Simulation summary

Within r²SCAN, the Nb-W-Mo compound NbWMo3 in Cmcm (remark: doubtful) is found to have a ΔE_mix vs. I4/mmm W2Mo3 and I4/mmm Nb2Mo3 of -17.59 meV per atom.